Calculated properties

Within r²SCAN, Mg4Sc5Ti3S16 (R-3m) is found to have a formation energy of -1.88 eV per atom.